free-standing WSi2N4 monolayer with an Au adatom; r2SCAN+rVV10 (remark: not checked against measurements); binding energy of the free neutral atom to the sheet (positive if bound): 0.60 eV
adatom of vanadium on free-standing monolayer 2H-WS2; r2SCAN+rVV10 (remark: not checked against measurements); binding energy of the free neutral atom to the sheet (positive if bound): 1.95 eV
interstitial Ti inside the layer in free-standing monolayer TiS3; r2SCAN+rVV10 (remark: depends on the cell's size; a carrier spreads over the cell; the same atoms are lower as another defect; not checked against measurements); binding energy of the free neutral atom to the sheet (positive if bound): 5.42 eV
an adatom of In on free-standing monolayer 1T-SnSe2; r2SCAN+rVV10 (remark: depends on the cell's size; not checked against measurements); binding energy of the free neutral atom to the sheet (positive if bound): 2.62 eV